DFT results

| Formula | Space group | Functional | Average volume of nickel atoms by Bader partitioning [Å^3] | Average volume of copper atoms by Bader partitioning [Å^3] | Average volume of gallium atoms by Bader partitioning [Å^3] |
|---|---|---|---|---|---|
| NiCu3Ga | Cmcm | DFT-r2SCAN | 12.3 | 11.6 | 12.7 |